| Compound | Space group | System | Functional | min. optical phonon freq. at Γ (imag. as negative) [1/cm] |
|---|---|---|---|---|
| magnesium yttrium scandium nitride (MgY₂ScN) | P4/mmm | - | DFT-LDA | 115.2 |
| cubic BN | - | uniaxial strain ε = +1.2% along [001] | PET-OMAD-S (machine-learned potential) | 1016 |